First-principles data

Compound  Symmetry  System  Method  Remark  Result
SiCl₃  #148  -1.6% (0001) biaxial strain  r2SCAN+D3(BJ)  -  average electron effective mass 1.38 m_0
Ca2MnI6  P-31m  at 0.5 GPa  rev-vdW-DF2  -  unit-cell edge length a 7.468 Å; lattice parameter c 6.819 Å; ρ_calc 4.520 g/cm3; average nearest-neighbor distance 2.960 Å; shortest I–neighbor distance in the first coordination shell 2.921 Å; distance from I to its farthest first-shell neighbor 3.097 Å
C₄H₉NO₄Se  #7  +0.8% (001) biaxial strain  DD-r2SCANH  -  theoretical band gap Eg 7.3 eV
ThZrTiO₆  #8  uniaxial strain ∥ [100]: -0.8%  DD-RSH-CAM+SOC  -  theoretical band gap Eg 6.4 eV
In2Al4P3Sb3  P3m1  -3% biaxial strain in the (0001) plane  PET-MAD-S 1.6 (machine-learned potential)  -  atomic volume 25 Å³/atom
cubic perovskite BaNbO3  Pm-3m  +1% biaxial strain in the (111) plane, other dimensions held  rSCAN  -  electronic density of states near the Fermi level (within about 0.2 eV) 0.261 states/eV per atom
MnAl₂Ge  #194  -  r2SCAN meta-GGA  -  formation energy from the elements 0.0 eV atom⁻¹
MnPd₅As  #123  -1% (001) biaxial strain  DFT (PBEsol)  not the ground state  unit-cell edge length a 3.894 Å; lattice parameter c 6.945 Å; ρ_calc 10.44 g/cm3; average nearest-neighbor distance 2.553 Å; shortest Pd–neighbor distance in the first coordination shell 2.474 Å; distance from Pd to its farthest first-shell neighbor 3.052 Å
MoAsP  Pca21  +2% biaxial strain in the (001) plane  HSE06 hybrid DFT  -  atomic volume 16 Å³/atom
VAu₂  #63  -  r2SCAN meta-GGA  -  electronic density of states near the Fermi level (within about 0.4 eV) 0.591 states/eV per atom; maximum local spin moment 2.143 Bohr magnetons
CaFeSn  #129  -  r2SCAN meta-GGA  -  electronic density of states near the Fermi level (within about 0.2 eV) 0.736 states/eV per atom; spin polarization near the Fermi level -43.47 %; maximum local spin moment 2.898 Bohr magnetons
BC8 elemental silicon  -  under uniaxial strain of +3.6% in the [001] direction, other dimensions fixed  HISS  -  strain energy per atom 14.62 meV per atom; stress along the uniaxial loading direction (positive for tension) 7.137 GPa
TiMoReS6  Cm  +2.4% uniaxial strain along [100]  rev-vdW-DF2  -  atomic volume 18 Å³/atom
Cu₂ZnSiO₄  #12  -  HSE06 hybrid DFT  -  theoretical band gap Eg 2.6 eV
Mg₂CdZnO₄  #65  -  SCAN  doubtful: it includes the strain energy of another functional's geometry  formation energy from the elements -2.2 eV atom⁻¹
CdMoF₆  #148  +1.6% (0001) biaxial strain  DFT (PBEsol)  -  maximum local spin moment 1.225 Bohr magnetons